Simulation summary

Mn3 cluster on defective freestanding 1L-MoS2, with 1 of every 16 top-face S atoms missing, prior to any reaction with the substrate
functional: rev-vdW-DF2
remark: the same calculation in r2SCAN+rVV10 missed its lab check; rests on an intact structure that is metastable against reacting with the surface; the flat form isn't level
energy of the heaped or upright form less the flat-lying form: 0.33 eV

a 3-atom Rh cluster on bare monoclinic WO3(001), unreacted with the surface
functional: r2SCAN+rVV10
remark: this method missed its lab check; an atom lies within the surface; the flat form isn't level
energy of the heaped or upright form less the flat-lying form: 0.56 eV

4-atom palladium cluster supported on β-Si3N4(10-10) bearing 4.5 NH2 and 4.5 NH per square nanometre, prior to any reaction with the substrate
functional: rev-vdW-DF2
remark: the same calculation in r2SCAN+rVV10 missed its lab check; the flat form isn't level
energy of the heaped or upright form less the flat-lying form: -0.07 eV

5-atom Sb cluster on the bare, p(2×2)-reconstructed Ge(100) surface with buckled dimers, prior to any reaction with the substrate
functional: r2SCAN+rVV10
remark: this method missed its lab check; may include a change of the surface itself
energy of the heaped or upright form less the flat-lying form: 0.12 eV

Bi2 adsorbed on single-layer 1T-SnS2, prior to any reaction with the substrate
functional: r2SCAN+rVV10
remark: this method missed its lab check
energy of the heaped or upright form less the flat-lying form: 0.11 eV

Ir(111)-supported Mn6 cluster, prior to any reaction with the substrate
functional: PBEsol
remark: the same calculation in r2SCAN+rVV10 missed its lab check; the heaped form may be barely stable, or a saddle
energy of the heaped or upright form less the flat-lying form: 1.34 eV

Mg 3-atom cluster supported on TiN(111) with a complete NH layer occupying the next layer of N sites, prior to any reaction with the substrate
functional: RPBE
remark: the same calculation in r2SCAN+rVV10 missed its lab check; an idealized termination
energy of the heaped or upright form less the flat-lying form: 0.38 eV

4-atom aluminum nucleus on the surface of monolayer MoSe2, prior to any reaction with the substrate
functional: r2SCAN+rVV10
remark: this method missed its lab check
energy of the heaped or upright form less the flat-lying form: 0.63 eV

a 6-atom Ta cluster on bare ZrN(100), unreacted with the surface
functional: RPBE
remark: the same calculation in r2SCAN+rVV10 missed its lab check; a larger cell may hold a lower, longer shape; the program warned about an electronic state
energy of the heaped or upright form less the flat-lying form: 0.43 eV

a 5-atom Cu cluster on θ-TaN(0001), with a full layer of NH in the places of the next N, unreacted with the surface
functional: RPBE
remark: the same calculation in r2SCAN+rVV10 missed its lab check; another search's cluster is lower in this method; rests on an intact structure that is metastable against reacting with the surface; an idealized termination; the flat form isn't level
energy of the heaped or upright form less the flat-lying form: -1.57 eV

5-atom In cluster on clean TiSi2(001) in the C54 structure, prior to any reaction with the substrate
functional: PBEsol
remark: the same calculation in r2SCAN+rVV10 missed its lab check; the thin slab distorts; the surface is metastable, as it has a lower form
energy of the heaped or upright form less the flat-lying form: 0.29 eV

4-atom Nb nanocluster on the (101) face of α-cristobalite SiO2 carrying 2.4 Me3SiO groups/nm² and 2.4 OH groups/nm², prior to any reaction with the substrate
functional: r2SCAN+rVV10
remark: this method missed its lab check; may include a change of the surface itself; an atom lies within the surface; the two forms lie at unlike depths, so it's no preference of shape; rests on an intact structure that is metastable against reacting with the surface
energy of the heaped or upright form less the flat-lying form: -0.21 eV

a 3-atom Cu cluster on bare IrO2(110), unreacted with the surface
functional: PBEsol
remark: the same calculation in r2SCAN+rVV10 missed its lab check; may include a change of the surface itself; the thin slab distorts
energy of the heaped or upright form less the flat-lying form: 0.70 eV

Ni_6 cluster on the clean RuO2(110) surface, prior to any reaction with the substrate
functional: PBEsol
remark: the same calculation in r2SCAN+rVV10 missed its lab check; rests on an intact structure that is metastable against reacting with the surface; the slab's magnetism may be an artefact
energy of the heaped or upright form less the flat-lying form: 0.03 eV

Nb_3 cluster on the clean NiAl(110) surface, prior to any reaction with the substrate
functional: r2SCAN+rVV10
remark: this method missed its lab check
energy of the heaped or upright form less the flat-lying form: 2.02 eV

a 6-atom Zn cluster on Si(111), with one CH3 on each top Si atom, unreacted with the surface
functional: HSE06+D3(BJ)//r2SCAN+rVV10
remark: the same calculation in r2SCAN+rVV10 missed its lab check; may include a change of the surface itself; a larger cell may hold a lower, longer shape
energy of the heaped or upright form less the flat-lying form: -0.17 eV

a 2-atom Mn cluster on Ru(0001), with a full layer of H in fcc hollows, unreacted with the surface
functional: r2SCAN+rVV10
remark: this method missed its lab check; rests on an intact structure that is metastable against reacting with the surface
energy of the heaped or upright form less the flat-lying form: 1.59 eV

Pt(111)-supported In3 cluster, prior to any reaction with the substrate
functional: PBEsol
remark: the same calculation in r2SCAN+rVV10 missed its lab check
energy of the heaped or upright form less the flat-lying form: 1.59 eV

3-atom tin nucleus on the surface of monolayer MoTe2, prior to any reaction with the substrate
functional: r2SCAN+rVV10
remark: this method missed its lab check
energy of the heaped or upright form less the flat-lying form: 0.34 eV

Sb_6 cluster on the clean GaAs(110) surface, prior to any reaction with the substrate
functional: rev-vdW-DF2
remark: the same calculation in r2SCAN+rVV10 missed its lab check
energy of the heaped or upright form less the flat-lying form: -0.41 eV

In2 adsorbed on single-layer 1T-HfS2, prior to any reaction with the substrate
functional: r2SCAN+rVV10
remark: this method missed its lab check
energy of the heaped or upright form less the flat-lying form: 1.30 eV

Rh(111)-supported Ta4 cluster, prior to any reaction with the substrate
functional: PBEsol
remark: the same calculation in r2SCAN+rVV10 missed its lab check
energy of the heaped or upright form less the flat-lying form: 1.55 eV

a 3-atom Bi cluster on bare CoSi2(111), ending in a Si-Co-Si trilayer, unreacted with the surface
functional: r2SCAN+rVV10
remark: this method missed its lab check; a larger cell may hold a lower, longer shape
energy of the heaped or upright form less the flat-lying form: 2.22 eV

a 2-atom Au cluster on Mo(110), with half a layer of O in threefold hollows (2×1), unreacted with the surface
functional: PBEsol
remark: the same calculation in r2SCAN+rVV10 missed its lab check
energy of the heaped or upright form less the flat-lying form: 1.41 eV

Fe_6 on clean W-terminated WC(0001), prior to any reaction with the substrate
functional: r2SCAN+rVV10
remark: this method missed its lab check; a larger cell may hold a lower, longer shape; its magnetic state differs between methods
energy of the heaped or upright form less the flat-lying form: 1.42 eV

Ni3 adsorbed on single-layer 1T-PtSe2, prior to any reaction with the substrate
functional: r2SCAN+rVV10
remark: this method missed its lab check; rests on an intact structure that is metastable against reacting with the surface
energy of the heaped or upright form less the flat-lying form: 0.47 eV

5-atom Zn cluster on bare β-Mo2N(001), prior to any reaction with the substrate
functional: RPBE
remark: the same calculation in r2SCAN+rVV10 missed its lab check
energy of the heaped or upright form less the flat-lying form: 1.15 eV

Au_6 cluster on the clean RuAl(110) surface, prior to any reaction with the substrate
functional: PBEsol
remark: the same calculation in r2SCAN+rVV10 missed its lab check; a larger cell may hold a lower, longer shape
energy of the heaped or upright form less the flat-lying form: 0.22 eV

W_6 on hydroxylated m-HfO2(-111) (2.3 terminal and 2.3 bridging OH groups per nm²), prior to any reaction with the substrate
functional: PBEsol
remark: the same calculation in r2SCAN+rVV10 missed its lab check; rests on an intact structure that is metastable against reacting with the surface; a lower structure may have been missed; the flat form isn't level
energy of the heaped or upright form less the flat-lying form: -3.01 eV